DFT results

1. Rh4LaCsP4 (No. 123): r²SCAN average volume per atom 20.1 Å3/atom
2. Pd(111)-supported Au3Pd overlayer (applied strain −1%, 300 °C, 2 Pa): PBE lowest swap energy with the first subsurface layer 0.23 eV, activation energy for O + H 0.79 eV, decimal logarithm of the time required for cleaning, in s -1.51
3. TiLiNaF6 (No. 149): r2SCAN+rVV10 (remark: or more) maximum directional electron effective mass 50 m0
4. Bi2NiEr2(001) (No. 115): RPBE DFT (RPBE) adsorption energy for C* 3.97 eV, CH3 adsorption energy using the revised PBE functional of Hammer, Hansen and Nørskov 1.18 eV, energy of adsorption of C minus that of CH3 using the Hammer–Hansen–Nørskov revised PBE (RPBE) functional 2.79 eV
5. calcite LuBO3 (R-3c), (11-26) surface: r2SCAN+rVV10 E_surf 1.27 J/m^2
6. Ag2SrCl4 (No. 97): r²SCAN average volume per atom 24.7 Å3/atom
7. Ra2Ir (Fm-3m): r2SCAN+rVV10 calculated density 9.67 g/cm3, E_hull (compound itself excluded from the hull) 116 meV atom⁻¹, cohesion energy 3.65 eV atom⁻¹, density of states at the Fermi energy 0.72 per eV per atom
8. Cu Σ5(210) with B and Nb: PBE GB segregation energy -1.60 eV per solute, embrittling potency of the solute -0.718 eV per solute, eGB 0.945 Å